Calculated properties

With r2SCAN+rVV10 and r2SCAN, we obtain for MgCdTe2 (I-42d, #122) a most intense Raman peak of 55 1/cm, an area percentage of the strongest Raman peak of 54, a Raman scattering efficiency of the most intense mode of 390 ×10⁻⁹ per cm per sr, a differential Raman cross section per unit volume summed over all lines of 730 ×10⁻⁹ per cm per sr and a ⟨ε∞⟩ of 6.01. Calculations on BaAu2SiSe4 (I222, #23) with r2SCAN+rVV10 yield a heat capacity per unit mass at constant volume and 298 K of 0.214 J g⁻¹ K⁻¹. Calculations on Mg2TaN3 (Cmc2_1, #36) (T = 600 K) with r²SCAN yield a frequency at 50% cumulative lattice thermal conductivity of 68 1/cm and a frequency at 90% cumulative lattice thermal conductivity of 239 1/cm. With HSE, we obtain for the Sr 3d5/2 core level of Sr3W2O9 (C2/c) a core-level binding energy referenced to the VBM of 129.58 eV. Calculations on electrons in Mo2Sb2O11 (R-3m) with HSE06 + SOC yield a Seebeck coefficient at 900 K and a carrier concentration of 1e+18 cm⁻³ of -677 μV K⁻¹, a Seebeck coefficient at 900 K and a carrier concentration of 1e+19 cm⁻³ of -479 μV K⁻¹, a Seebeck coefficient at 900 K and a carrier concentration of 1e+20 cm⁻³ of -284 μV K⁻¹ and a Seebeck coefficient at 900 K and a carrier concentration of 1e+21 cm⁻³ of -122 μV K⁻¹. With PBEsol + SOC, we obtain for Hf2C (Fd-3m) a high-energy cut-off of the phonon spectrum of 84 meV. Calculations on BaSn(OH)6 (P2_1/c, #14) with r²SCAN (remark: without LO-TO splitting) yield a top zone-centre optical mode of 3783 1/cm. With r²SCAN, we obtain for La3Ga3Al2SnO14 (P321, #150) a ΔHf of -2.91 eV per atom.